formula; symmetry; system; method; near-Fermi-level density of states (DOS, window half-width ≈ 0.4 eV) [states/eV per atom]
Y8SiTe3Se3; R-3m; neutral Se-on-Te antisite, 30-atom cell; rev-vdW-DF2; 0.472